Task: estimate the r2SCAN+D3(BJ) result for C8H6Te2 (P21/c) (at 2 GPa).
Answer: hole mass (harmonic mean over directions) 0.764 m_e

Q: What does r2SCAN+D3(BJ) give for rhombohedral LaFI₂ (R3m)?
A: The hole mass (harmonic mean over directions) is 0.760 m_e.